{"compound": "As2Se3", "system": "sheet", "method": "RPBE", "valence band maximum below the vacuum level [eV]": 5.10}
{"compound": "ordered Hf0.5Ti0.5S2", "system": "two-dimensional (2D) nanosheet, biaxial strain ε∥ = +1%", "method": "DFT (PBEsol)", "valence band maximum below the vacuum level [eV]": 6.19}
{"compound": "ordered In0.5Ga0.5S", "system": "two-dimensional (2D) nanosheet", "method": "r2SCAN+rVV10", "remark": "doubtful", "valence band maximum below the vacuum level [eV]": 6.84}
{"compound": "Zr3Cl4F2", "system": "two-dimensional (2D) nanosheet, uniaxial strain εyy = +1.5%, y in-plane and ⊥ shortest lattice vector", "method": "DFT (r2SCAN)", "valence band maximum below the vacuum level [eV]": 4.19}
{"compound": "ordered TlGaS0.5Se1.5", "system": "two-dimensional (2D) nanosheet", "method": "PBE+D3(BJ)", "remark": "doubtful", "valence band maximum below the vacuum level [eV]": 6.31}
{"compound": "MgCl2", "system": "two-dimensional (2D) nanosheet", "method": "DFT (PBE)", "valence band maximum below the vacuum level [eV]": 8.29}
{"compound": "BiInSeTe2", "system": "two-dimensional (2D) nanosheet", "method": "DFT (r2SCAN)", "valence band maximum below the vacuum level [eV]": 5.60}
{"compound": "ordered In0.5Ga0.5S0.5Se0.5", "system": "two-dimensional (2D) nanosheet", "method": "DFT (PBEsol)", "remark": "doubtful", "valence band maximum below the vacuum level [eV]": 5.67}
{"compound": "BiAsSe2Te", "system": "two-dimensional (2D) nanosheet, biaxial strain ε∥ = -2%", "method": "HSE03", "remark": "doubtful", "valence band maximum below the vacuum level [eV]": 5.96}
{"compound": "LiBiCl4", "system": "two-dimensional (2D) nanosheet, biaxial strain ε∥ = +0.75%", "method": "DFT (PBE)", "valence band maximum below the vacuum level [eV]": 7.56}
{"compound": "CdPbO2", "system": "two-dimensional (2D) nanosheet, biaxial strain ε∥ = -2%", "method": "HSE03", "remark": "doubtful", "valence band maximum below the vacuum level [eV]": 4.61}
{"compound": "VBr3", "system": "sheet", "method": "hybrid DFT (HSE06)", "valence band maximum below the vacuum level [eV]": 7.20}
{"compound": "Ge2PBr", "system": "sheet, +2.4% uniaxial strain along a shortest lattice vector", "method": "DFT (PBE)", "valence band maximum below the vacuum level [eV]": 5.53}
{"compound": "ordered W0.75Mo0.25S2", "system": "two-dimensional (2D) nanosheet, uniaxial strain εyy = -2%, y in-plane and ⊥ shortest lattice vector", "method": "HSE06@PBE", "valence band maximum below the vacuum level [eV]": 5.89}
{"compound": "HfNCl", "system": "sheet", "method": "DFT (PBE)", "valence band maximum below the vacuum level [eV]": 6.72}
{"compound": "SnSe", "system": "sheet", "method": "DFT (PBE)", "valence band maximum below the vacuum level [eV]": 4.39}